alpha-cristobalite SiO2 (101) surface, single silanol coverage 4.9 /nm², reaction O-AlEt2* + H2O → O-AlEt(OH)* + C2H6 (co-reactant's ligand exchange; following O-H* + AlEt3 → O-AlEt2* + C2H6; the grafted Al is bonded to one O and one OH of the surface), 1.63 nm² cell by r2SCAN+rVV10 (remark: not checked against measurements) -> E_ads of the unreacted molecule (negative = bound) -1.02 eV, net reaction energy including product desorption, from separated reactants to separated products -1.07 eV, best-site reaction energy including product desorption, from separated reactants to separated products (best of the sites found) -1.98 eV, energy of reaction from isolated reactants to adsorbed products, before any product desorbs -1.43 eV, desorption energy of the gas-phase product 0.37 eV
amorphous In-Ga mixed oxide with a molar In-to-Ga ratio of 3:1, O atom (bonded to 2 In and 1 Ga; 2.58 Å from the defect) at an O vacancy holding one H (charge +1; as H on metal; the missing O was bonded to 4 In; nearest metals In at 2.0 Å, In at 2.4 Å, In at 2.5 Å, In at 2.6 Å and In at 3.2 Å) by HSE06 on r2SCAN geometries (remark: such values missed their lab check; a learned potential made the glass) -> ¹⁷O quadrupole coupling constant (C_Q) 5.92 MHz
the reaction CH2NH2* → CHNH2* + H* on Ni/Si-terminated NiSi(111) by harmonic transition-state theory on r2SCAN+rVV10//rev-vdW-DF2 (remark: the same calculation in rev-vdW-DF2 missed its lab check on barriers) -> log₁₀ of the forward rate constant kf (s⁻¹) at 200 °C 0.3, log₁₀ of the forward rate constant kf (s⁻¹) at 300 °C 2.7, log₁₀ of the forward rate constant kf (s⁻¹) at 400 °C 4.4, log10 of the site-normalized backward rate constant in s⁻¹ at unit coverages, 300 °C -0.5
InGaZnO4 glass, reaction Ga-O + HF → Ga-F + H-O of one molecule with one Ga-O bond, at one 1.9 Å bond picked as typical, with the attacked Ga bonded to 5 O, and the leaving O to 1 Ga and 3 In at angles of 95°, 97° and 134° to the bond by PBE0-D3(BJ) on r2SCAN+rVV10 geometries (remark: the same calculation in r2SCAN+rVV10 missed its lab check on reaction energies; a learned potential made the glass; other bonds change too; the search is unsure in glasses with a metal; the molecule falls apart with no barrier; the attacked bond doesn't fully break) -> energy of the product minus that of the free molecule plus the empty glass 0.14 eV
gaseous c-C4F8O, name: octafluorotetrahydrofuran by binary-encounter-Bethe (BEB) theory on Hartree-Fock orbitals with an ωB97M-V threshold (remark: not checked against measurements; its ionization threshold is unsure) -> 15 eV total electron ionisation (EI) cross-section 0.103 Å², 20 eV total electron ionisation (EI) cross-section 0.636 Å², 30 eV total electron ionisation (EI) cross-section 4.09 Å², 50 eV total electron ionisation (EI) cross-section 9.06 Å², 70 eV total electron ionisation (EI) cross-section 11.5 Å², 100 eV total electron ionisation (EI) cross-section 12.9 Å²
the reaction Mo(NH)F5* → MoNF5* + H* on Mo/N-terminated β-Mo2N(001) by harmonic transition-state theory on r2SCAN+rVV10//rev-vdW-DF2 (remark: the same calculation in rev-vdW-DF2 missed its lab check on barriers; may include the slab's own magnetism) -> log₁₀ of the forward rate constant kf (s⁻¹) at 200 °C 4.4, log₁₀ of the forward rate constant kf (s⁻¹) at 300 °C 5.8, log₁₀ of the forward rate constant kf (s⁻¹) at 400 °C 6.9, log10 of the site-normalized backward rate constant in s⁻¹ at unit coverages, 300 °C -1.1
SiMeCl3 adsorbed on bare Co(0001), coverage 1.19 per nm², reacted: split into SiCH3Cl (on Co) and 2 × Cl (on Co), 2 Si-Cl bonds opened by vdW-DF2 (remark: the same calculation in r2SCAN+rVV10 missed its lab check; other products may be lower) -> reactive adsorption energy relative to the gas-phase molecule (negative = exothermic) -1.08 eV
Ruddlesden-Popper Sr3Ti2O7 with 2 Al for Ti and 1 O vacancy in 2 formula units, lowest arrangement found, stress-free, space group Cmmm by PBEsol (remark: not checked against measurements) -> theoretical band gap 2.6 eV
a free-standing (110) film of 6 cation layers cut from tetragonal (P42/nmc) ZrO2, indexed on a 3.6 × 3.6 × 5.2 Å cell, with 2 NH3 taken up on each face per 26 Å² cell by r2SCAN+rVV10 (remark: not checked against measurements; it may have no barrier to the lower form; only metastable) -> E_surf (mean of both faces, relative to the crystal and free NH3 at 0 K) 0.9 J/m^2, total energy referenced to the bulk monoclinic (P21/c) crystal and isolated NH3 molecules at T = 0 K 308.5 meV per cation, energy of adsorption on the initially bare film, per NH3 (negative when energetically favoured) -1.021 eV, ΔE above the lowest-energy configuration found for the same film 158 meV per cation
Al(111) with Si in a quarter of its top layer by PBEsol (remark: the added element's arrangement is assumed) -> WF 4.1 eV
wurtzite ZnO with Mg on 58.3% of the cation sites, stress-free, one quasi-random Mg28Zn20O48 cell by HSE06 (remark: not checked against measurements) -> piezoelectric coupling coefficient kt^2 15.5 %
surface-bound PF3 on silicon-terminated Mo3Si(110) by rev-vdW-DF2 -> shortest P–Mo bond length between adsorbate and surface 2.37 Å, internal F-P bond length of the adsorbate 1.58 Å
reaction TaOI(g) + e⁻ → TaI⁺(g) + O(g) + 2e⁻ by B2GP-PLYP-D3(BJ)//ωB97X-D3(BJ) (remark: not checked against measurements; a ground state's spin is unsure) -> thermochemical threshold Eth(0 K) 15.37 eV
amorphous HfO2 with 6.7 OH/nm², reaction toluidine → toluidine* (which only swaps a proton with the surface; toluidine = p-toluidine), 1.19 nm² cell, gas at 10 Pa by transition-state theory on HSE06-D3(BJ)//r2SCAN+rVV10 (remark: r2SCAN+rVV10 missed its lab check on sticking probabilities; one patch of a glass that a learned potential made; the step only swaps a proton, and leaves the molecule whole) -> Arrhenius activation energy of the reaction from the adsorbed state at 250 °C 1.17 eV, lg(k/s⁻¹) for the reaction starting from the adsorbed state, 250 °C 1.9, log10 of the forward turnover frequency in s⁻¹ at 250 °C, neglecting the reverse reaction 1.8
(2×2)-O/Ru(0001) (0.25 ML, hcp hollow), O atom (bonded to C and Hf; one of 2 alike) of intact adsorbed Hf(OMe)4, coverage 0.99 per nm² by r2SCAN+rVV10 -> length of the O–C bond 1.41 Å, length of the O–Hf bond 1.92 Å, vertical position with respect to the top non-H surface atom prior to adsorption 3.0 Å
removal of CO from gaseous Pt(CO)2(PF3) to leave Pt(CO)(PF3) by B2GP-PLYP-D3(BJ)//ωB97X-D3(BJ) (remark: not checked against measurements) -> bond dissociation energy at 0 K 1.17 eV
RhAl(110) slab with Al/Rh termination and a CH3 adsorbate layer, 1.01 nm² cell by optB88-vdW//rev-vdW-DF2 (remark: not checked against measurements) -> mean energy of adsorption per adsorbed species at 1.0 nm⁻² (more negative = stronger binding, zero = unbound) -1.83 eV, mean energy of adsorption per adsorbed species at 3.0 nm⁻² (more negative = stronger binding, zero = unbound) -1.82 eV, mean energy of adsorption per adsorbed species at 4.9 nm⁻² (more negative = stronger binding, zero = unbound) -1.81 eV, mean energy of adsorption per adsorbed species at 5.9 nm⁻² (more negative = stronger binding, zero = unbound) -1.81 eV, mean energy of adsorption per adsorbed species at 7.9 nm⁻² (more negative = stronger binding, zero = unbound) -1.76 eV, mean energy of adsorption per adsorbed species at 8.9 nm⁻² (more negative = stronger binding, zero = unbound) -1.65 eV
S monovacancy near the interface of h-BN-capped monolayer MoS2, 1.5 Å into the monolayer MoS2 from interface 1, total charge +1, reaction: H in the S vacancy → the vacancy + H on a nearby anion by r2SCAN+rVV10 + transition-state theory with a kT/h prefactor (remark: one path at one site in one model; may include a change elsewhere in the stack; not checked against measurements) -> lg(kf/s⁻¹), ZPE-corrected, at 125 °C -8.4, lg(kf/s⁻¹), ZPE-corrected, at 400 °C 0.5, log10 of the backward rate constant in s⁻¹, including ZPE correction, at 125 °C 0.2, log10 of the backward rate constant in s⁻¹, including ZPE correction, at 400 °C 5.7
an O vacancy with added 2 F near the interface of amorphous HfO2 on amorphous InGa3Zn2O8, 2.5 Å into the amorphous InGa3Zn2O8 from interface 1 by HISS (remark: one site in one model; includes a wider rearrangement of the stack; a lower structure may be missing; not checked against measurements) -> passivation reaction energy referenced to F2 molecules, with the Fermi level at mid-gap of amorphous InGa3Zn2O8 (negative = exothermic) -4.71 eV, E_pass for passivation with 2 HF molecules and H2 evolution, negative if exothermic, EF = midgap of amorphous InGa3Zn2O8 1.37 eV
gaseous TaOBr, name: bromooxotantalum by binary-encounter-Bethe (BEB) theory on Hartree-Fock orbitals with an ωB97M-V threshold (remark: not checked against measurements; Hartree-Fock's electronic state may differ from DFT's; a ground state's spin is unsure) -> kiz (Maxwellian, Te = 2 eV) 4.4e-16 m³/s, kiz (Maxwellian, Te = 3 eV) 3e-15 m³/s, kiz (Maxwellian, Te = 5 eV) 1.7e-14 m³/s, kiz (Maxwellian, Te = 10 eV) 7.8e-14 m³/s
decomposition of adsorbed SiH2SiH2 to 2 SiH2* on tetragonal WSi2(112) terminated by Si by rev-vdW-DF2 (remark: this method missed its lab check) -> activation barrier relative to the adsorbed reactant 0.84 eV
polar o-ZrO2 with 6.25% of the cations replaced by Gd and 1.56% of the O sites left vacant as compensation, (001) film at 0% biaxial strain, one quasi-random Zr30Gd2O63 cell, uniform polarization reversal with oxygen crossing the cation planes, through Pbcm by PBEsol (remark: not checked against measurements) -> polarisation switching barrier 150.8 meV per formula unit, energy difference between the reversed and initial states at fixed dopant positions 14.2 meV per formula unit, spontaneous polarization Ps (half the switched charge along c) 67.6 μC/cm2
amorphous mixed oxide of indium, gallium and zinc in the atomic proportions 1:1:2, O atom (neighbours Zn at 1.95 Å (which has 5 O), Zn at 1.96 Å (4 O), Zn at 2.07 Å (4 O), In at 2.20 Å (4 O); 3.38 Å from the defect) at an O vacancy (charge 0; the missing O was bonded to 2 In and 2 Zn; nearest metals Zn at 1.7 Å, In at 1.7 Å, In at 2.3 Å, Zn at 3.0 Å and Ga at 3.5 Å) by HSE06 on r2SCAN geometries (remark: such values missed their lab check; a learned potential made the glass; the structure isn't a minimum in HSE06; the sign means little, as η is near 1) -> ¹⁷O quadrupole coupling constant (C_Q) -0.90 MHz, asymmetry parameter of the nuclear quadrupole interaction 0.82
Zr-substituted perovskite BaTiO3 (2 Zr on Ti sites per 8 formula units), one quasi-random cell, stress-free, space group Cm, pseudocubic axes a ≤ b ≤ c by LDA (remark: the same calculation in r2SCAN+rVV10 missed its lab check; the cell is polar, so this may be a frozen ferroelectric's response) -> soft phonon frequency for polarization along a 145 cm^-1, wavenumber of the soft transverse optical phonon polarised along b 145 cm^-1, soft-mode frequency (E ∥ c) 162 cm^-1, soft-mode fraction of the ionic dielectric constant along a 0.16, proportion of the ionic dielectric response along b arising from the soft phonon 0.16, proportion of the ionic dielectric response along c arising from the soft phonon 0.18
•Si≡O3 defect near the interface of SiO2 on Si-strained Si0.75Ge0.25(001), 3.6 Å into the amorphous SiO2 from interface 2, total charge +1, reaction: Si-H + H on an anion → bare Si + H2 by r2SCAN + transition-state theory with a kT/h prefactor (remark: one path at one site in one model; the same calculation in HSE06 missed its lab check) -> lg(kf/s⁻¹), ZPE-corrected, at 125 °C 6.6, lg(kf/s⁻¹), ZPE-corrected, at 400 °C 9.4, log10 of the backward rate constant in s⁻¹, including ZPE correction, at 125 °C 8.9, log10 of the backward rate constant in s⁻¹, including ZPE correction, at 400 °C 10.7
4H-SiC (space group P63mc), Ge on Si's site next to a vacancy of C, 4H polytype, charge -1, spin 1/2, on the hexagonal site of C and the hexagonal site of Si, about C1 symmetry, nucleus: Si with 3 C at 1.91 to 2.02 Å and 1 Si at 2.56 Å, 2.96 Å from the atom with the most spin by PBEsol on HSE06 geometries -> Voronoi spin population of the atom 0.076 electrons
bare TiN(100) surface, reaction Ru(tmm)(CO)3 → Ru(tmm)(CO)2* + CO* (Ru(tmm)(CO)3 = tricarbonyl(trimethylenemethane)ruthenium) at a full inhibitor layer of benzotriazole (bound by benzotriazole → C6H4N3* + ½ H2; 5.0 per nm²), less one molecule per cell,, 1.78 nm² cell by rev-vdW-DF2//r2SCAN+rVV10 (remark: not checked against measurements) -> reaction energy from the separated reactants to the adsorbed products 1.87 eV
isolated Rh adatom at an Co-alloyed A-type step edge on Rh(111) (Co in alternate edge sites) by transition-state theory on r2SCAN+rVV10 with PBEsol's prefactor (remark: this method missed its lab check on barriers; the added element's arrangement is assumed) -> ledge-diffusion hop rate per path along the step bottom at 25 °C 0.19 s⁻¹, ledge-diffusion hop rate per path along the step bottom at 100 °C 98 s⁻¹, ledge-diffusion hop rate per path along the step bottom at 250 °C 120000 s⁻¹, ledge-diffusion hop rate per path along the step bottom at 400 °C 6.4e+06 s⁻¹
amorphous mixed oxide of indium, gallium and zinc in the atomic proportions 10:1:1, O atom (bonded to 2 In and 1 Zn; 1.60 Å from the defect) at interstitial H (charge +1; as a hydroxyl; nearest metals Zn at 2.2 Å, In at 2.6 Å, In at 2.7 Å, In at 2.8 Å and In at 2.9 Å) by r2SCAN (remark: not checked against measurements; a learned potential made the glass; without the cell's charged background, about 0.2 eV higher per unit of positive charge; with the core hole its sign may differ) -> initial-state O 1s binding energy relative to the average for oxygen in the defect-free film -0.19 eV, ΔEB(O 1s, initial state) with respect to the same site in the defect-free cell 0.34 eV
polar orthorhombic (Pca21) HfO2 with Si on 3.12% of the cation sites and Sn on 3.12% of the cation sites, stress-free, one quasi-random Hf30SiSnO64 cell by r2SCAN+rVV10 -> average effective coordination number of Si 5.3, average first-shell bond length of Si 1.813 Å, average effective coordination number of Hf 6.6, average first-shell bond length of Hf 2.124 Å, average effective coordination number of Sn 6.3, average first-shell bond length of Sn 2.097 Å
TlMgLi2 (space group Fm-3m, no. 225), r2SCAN structure by LAK + Boltzmann transport with a constant mean free path (remark: the same calculation in r2SCAN missed its lab check) -> 295 K Hall concentration (unsigned, from the mean Hall coefficient) 7.62 ×10²² cm⁻³, μH(295 K) per nm of mean free path 0.718 cm2/V·s
Si3N4 (amorphous, surface NH2: 4.3 nm⁻², surface NH: 4.3 nm⁻²), etch step (*N)3Si(NH2) + HF(g) + NH3(g) → (*N)2SiF(NH2) + *NH + NH3(g) (HF breaking the Si-N back bond, with NH3 as the proton's relay), at the Si that starts bonded to N at 1.73, N at 1.73, N at 1.79 and N at 1.79 Å, whose 1.79 Å bond breaks, 1.16 nm² cell by HSE06-D3(BJ)//r2SCAN+rVV10 (remark: one patch of a glass that a learned potential made; one site of one small amorphous model; the surface is metastable, as it has a lower form) -> theoretical pre-reaction bandgap of the thin slab with surface states 4.34 eV, slab valence band maximum (VBM) including surface states, relative to vacuum, before reaction -5.17 eV, pre-reaction lowest unoccupied energy level of the slab with respect to vacuum -0.83 eV